DFT results

DFT-PBEsol gives SrMg2Hg2 [I4/mmm] (+0.8% biaxial strain in the (100) plane) (remark: doubtful: the k-mesh, or the interpolation on it, may be too coarse) an E<sub>strain</sub> of 0.274 meV atom⁻¹ and a mean in-plane stress (negative in compression) of 0.218 GPa.
DFT (LDA) gives rock-salt InN [Fm-3m] (-2.4% equibiaxial strain in (001)) an E<sub>strain</sub> of 16.49 meV atom⁻¹ and a mean in-plane stress (negative in compression) of -9.206 GPa.